Simulation summary

BaSrZrNbO6 (P3) was studied in r2SCAN, where its magnetization M equals 0.00 μB per atom. Ti15Ga5Sn4 (I4/mcm) was studied in r2SCAN, where its magnetization M equals 0.00 μB per atom. CaDyRu2Si2 (P4/nmm) was studied in r2SCAN, where its formation energy per atom equals -0.80 eV per atom. Within r2SCAN, PdAu$_2$Se (Cmcm) is found to have a theoretical E$_{gap}$ of 0.00 eV. SnV2O7 (P21) was studied in r2SCAN, where its G equals 25 GPa and its Young's modulus (Y) equals 63 GPa. Mg5Cr7O16 (C2221) was studied in HSE06, where its theoretical E$_{gap}$ equals 0.77 eV. the (130) In$_2$Te$_2$S surface (Imm2) was studied in r²SCAN+rVV10, where its surface energy σ equals 0.41 J/m^2. Cd$_3$In$_3$As$_2$PSe$_3$ (Pmm2) was studied in HSE06, where its theoretical smallest valence-to-conduction band separation at the same k-point equals 0.88 eV and its theoretical E$_{gap}$ with SO coupling equals 0.83 eV.